Calculated properties

DFT-HSE06 gives Pb3Zr5Te (space group P6_3/mcm) (after r2SCAN structural relaxation) a resistivity–mean free path product for transport along a, constant-λ approximation of 57.0 ×10⁻¹⁶ Ω m², a ρλ along the c axis at constant λ of 34.0 ×10⁻¹⁶ Ω m² and a ρλ product (constant mean free path, from the direction-averaged conductivity) of 46.5 ×10⁻¹⁶ Ω m².

r2SCAN on r2SCAN+rVV10 geometries gives a surface Cu atom (bonded to 9 Cu, and to O of the adsorbate; 0.1 Å above the adsorbate-free surface's top heavy atom; one of 3 alike) beside adsorbed atomic O on adsorbate-free Cu(111) (adsorbate coverage of 1.14 per nm²) a ground-state q_Bader(Cu) of 0.25 e and a Cu Bader charge (core-hole state, incl. hole charge) of 0.72 e.

transition-state theory on r2SCAN+rVV10 predicts that the reaction O-H* + Hf(MeCp)2Me2 → O-Hf(MeCp)Me2* + MeCpH (Hf(MeCp)2Me2 = dimethylbis(methylcyclopentadienyl)hafnium) at a full inhibitor layer of bis(dimethylamino)dimethylsilane (bound by SiMe2(NMe2)2 + H* → SiC4H12N* + C2H7N; 1.7 per nm²), less one molecule per cell, on amorphous HfO2 with 6.7 OH/nm² (at a gas pressure of 10 Pa, in a 1.19 nm² simulation cell) (remark: not checked against measurements; an unconfirmed saddle; one patch of a glass that a learned potential made; with estimated vibrations) has a log10(ν / s⁻¹) of the reaction out of the adsorbed state at 250 °C of 11.9 and a log10 k_fwd (k_fwd in s⁻¹, adsorbed reactant) at 250 °C of -11.1.

HSE06 on r2SCAN geometries predicts that an O atom (bonded to 2 Ga and 1 Zn at 1.87 to 2.10 Å) in amorphous In-Ga-Zn oxide (In:Ga:Zn = 2:2:1) (defect-free, quenched sample 2) (remark: such values missed their lab check; a learned potential made the glass) has a ¹⁷O QCC (C_Q) of 5.20 MHz.

r2SCAN on r2SCAN+rVV10 geometries gives a surface Al atom (bonded to 3 O, and to Cl of the adsorbate; 0.5 Å above the adsorbate-free surface's top heavy atom) beside intact adsorbed BCl3 on clean (0001)-oriented α-Al2O3 surface (adsorbate coverage of 0.73 per nm²) (remark: at best metastable, as a reacted form is lower; a bond of the surface opens) a ground-state q_Bader(Al) of 2.46 e and an Al Bader charge (core-hole state, incl. hole charge) of 2.87 e.

a collision-limit estimate on ωB97M-V//PBE0-D3(BJ) with Lindemann falloff gives the gas-phase reaction HfBr4 → HfBr3 + Br (remark: not checked against measurements) a log10 of the upper limit to the rate constant in s⁻¹ at 300 °C in 100 Pa of N2 of -21.4.

r2SCAN+rVV10 on rev-vdW-DF2 geometries gives an ordered monolayer of the phosphonic acid C8H19O3P (R-PO(OH)2 → RPO3H* + ½ H2, R = octyl) on bare Ir(111) substrate (3.93 molecules per square nanometre, with 1 in the computational cell) (remark: not checked against measurements) a work function of the bare surface of 5.63 eV.

LAK on r2SCAN geometries predicts that a Zn atom (bonded to 3 O; to 4 O without the defect; 2.49 Å from the defect) at an O vacancy holding one H (charge +1; as H on metal; the missing O was bonded to 2 In and 1 Zn; nearest metals In at 2.1 Å, Zn at 2.5 Å, In at 2.6 Å, Zn at 2.9 Å and Zn at 3.7 Å) in amorphous InGaZnO4 of low density (4.75 g/cm³) (remark: such values missed their lab check; a learned potential made the glass) has a ⁶⁷Zn NMR quadrupolar coupling parameter C_Q of 58.6 MHz.

DFT-HSE06 predicts that interstitial Cr in tetragonal BaTiO3 (space group P4mm) (remark: the perfect host is probably unstable at 0 K; a lower state may be missing; less sure for a partly filled d or f shell; a charge may not be stable; the host's gap is unsure; this method missed its lab check) has a trap level Et − Ev (5+/4+) of 0.34 eV, a trap depth Ec − Et (5+/4+) of 3.02 eV, a trap level Et − Ev (4+/3+) of 0.35 eV and a trap depth Ec − Et (4+/3+) of 3.02 eV.

r2SCAN-D4//ωB97X-D3(BJ) gives gaseous WF2(NH2) (name: amidodifluorotungsten) (remark: a ground state's spin is unsure) a change in electronic energy from doublet to quartet of -0.04 eV.

rev-vdW-DF2 gives the surface reaction CH2NH* → CH2N* + H* on the Al-terminated γ-TiAl(110) surface (remark: not checked against measurements) an energy of reaction with all species adsorbed separately of -1.04 eV.

RPBE//rev-vdW-DF2 predicts that F/CoAl(110) adlayer system with atomic F on the mixed Al/Co termination (surface cell area 0.91 nm²) (remark: not checked against measurements; the surface itself rearranges; the program warned about an electronic state) has an E_f per adsorbate at 11.0 nm⁻² (average, referenced to F2(g)) of -3.28 eV.

ωB97M-V//ωB97X-D3(BJ) gives the gas-phase dissociative electron attachment e⁻ + TeHI → TeI + H⁻ (remark: not checked against measurements) a 0 K thermochemical limit for the reaction of 1.74 eV.

DFT-HSE06 predicts that a Mg-for-Si substitution neighboring a C-for-Si substitution in quartz (SiO2) (space group P3_221) (charge -1, spin 1/2, about C1 symmetry, nucleus: C with 3 O at 1.21 to 1.32 Å, part of the defect, 2.55 Å from the atom with the most spin) has a ¹³C Fermi contact term a of -0.18 MHz, a ¹³C anisotropic hyperfine parameter b (A∥ = a + 2b) of 0.92 MHz and a spin-up minus spin-down electron count in the atom's Voronoi cell of -0.001 electrons.

ωB97M-V//ωB97X-D3(BJ) gives the gas-phase ion-pair formation e⁻ + RuF3(NH2) → RuF3⁻ + NH2⁺ + e⁻ (remark: not checked against measurements; a ground state's spin is unsure) a 0 K thermochemical limit for the reaction of 10.40 eV.

r2SCAN+rVV10 predicts that the reaction Si-CH3 + NH3 → Si-NH2 + CH4 of one molecule with one Si-CH3 bond in amorphous Si40C44H60 (SiC:H, [H] = 42 at.%) (single typical site, bond length 1.89 Å, first shell of target Si: 4 C, of leaving C: 3 H and 1 Si, angles to the bond at C: 104°, 109°, 122°) (remark: this method missed its lab check on reaction energies; the glass is a bond-switching model) has a ΔGr (byproduct removed to the gas phase, T = 25 °C, pi = 1 bar for every gas) of -0.74 eV, a ΔGr (byproduct removed to the gas phase, T = 400 °C, pi = 1 bar for every gas) of -0.72 eV and a ΔGr (byproduct removed to the gas phase, T = 900 °C, pi = 1 bar for every gas) of -0.68 eV.